Formula & Space group & Case & Functional & Remark & Substitution energy [eV] \\
\hline
SC16 GaAs & Pa-3 & N substituting for As, 1 in 16 & HSE06 & doubtful: it includes the strain energy of another functional's geometry & 1.34 \\